{"compound": "pretulite (scandium phosphate)", "system": "-1% biaxial strain in the (001) plane", "method": "rSCAN", "harmonic average of the effective mass of holes over crystal directions [m0]": 2.260}
{"compound": "yttrium scandium indium nitride Y₆ScInN₈", "space_group": "C2/m", "system": "+1.5% uniaxial strain along [100]", "method": "GGA-PBEsol", "harmonic average of the effective mass of holes over crystal directions [m0]": 0.529, "energy relative to the unstrained structure [meV atom⁻¹]": 2.795, "σ (uniaxial, tension positive) [GPa]": 4.499}